Q: What does DFT-r2SCAN give for tetragonal WRu2P in P4/mmm?
A: The N(EF) is 0.39 per eV per atom.